crystal & symmetry & theory & theoretical E$_{gap}$ [eV] \\
\hline
VAu5Ag2 & I4/mmm & HSEsol & 0.00 \\